Hf₇NbIn₄ in Cm / MACE-MPA-0 (machine-learned potential) / ΔHf -0.1 eV per atom
Ge2PtS2Te2 in C2/m, sheet, 3 layers / HSE06+D3 / cleavage energy 0.3 J m⁻²